Calculated properties

DFT-PBEsol run on cubic AlAs, substitutional Sb impurity at the Al site (Sb_Al), neutral charge state (remark: from a small supercell, whose images affect the defect strongly) finished: distance from Sb to As (the 4 nearest As) = 2.74 Å, stretching force constant between Sb and As (the 4 nearest As) = 4.5 eV/Å²